1. Sr<sub>2</sub>ZrNbO<sub>6</sub> (space group #123): LAK density of states within about 0.2 eV of the Fermi level 0.243 states/eV per atom